Computed values

ordered Sn0.3Si0.7 (R3m, rhombohedral), in the unit cell of Ge3Si7 / DFT-HSE06 / computed energy gap: 0.00 eV
SrLaPt2As2 (P-3m1, trigonal) / DFT-HSE06 / computed energy gap: 0.00 eV
Be2Zn3CdS4Te2 (P1, triclinic) / WC / computed energy gap: 1.38 eV
ScAgMo2O8 (I-4m2, tetragonal), P = 7.5 GPa / DFT-HSE06 / computed energy gap: 2.20 eV